{"formula": "IrGe4 (iridium germanide)", "sg": "P3121", "case": "substitutional palladium impurity at the germanium site (site 1 of 3), 1 in 24", "xc": "PBEsol", "density of states within about 0.4 eV of the Fermi energy [states/eV per atom]": 0.311}
{"formula": "Pd2SnSe3 (palladium tin selenide)", "sg": "P-3m1", "case": "(0001) facet, 10.0 Å film", "xc": "HISS", "remark": "doubtful: it includes the strain energy of another functional's geometry", "specific surface energy [J/m^2]": 0.34}